{"compound": "Si(111), with one H on each top Si atom", "system": "etch step (*Si)2SiF2 + HF(g) + NH3(g) → (*Si)SiF3 + *SiH + NH3(g) (HF breaking the Si-Si back bond, with NH3 as the proton's relay; once the site has reacted with 1 HF), 1.15 nm² cell", "method": "transition-state theory on ωB97M-V//r²SCAN+rVV10 with a CCSD(T) cluster correction", "remark": "r2SCAN+rVV10 missed its lab check on barriers", "log10 of the unimolecular rate constant in s⁻¹ at 25 °C, intermediate to transition state": 3.3, "log10 of the unimolecular rate constant in s⁻¹ at 250 °C, intermediate to transition state": 7.6, "log10 of the unimolecular rate constant in s⁻¹ at 600 °C, intermediate to transition state": 10.0}